- trigonal Mn2ZrLiSe6 [P-3m1], neutral selenium-site vacancy (next to 3 Zr), 30-atom cell: r2SCAN+rVV10 mean outward shift of the defect site's first shell of neighbours 0.250 Å, largest shift of a host atom 0.281 Å
- cubic Cu4AgTi [F-43m], neutral copper-site vacancy, 24-atom cell: DFT-r2SCAN mean outward shift of the defect site's first shell of neighbours -0.102 Å, largest shift of a host atom 0.117 Å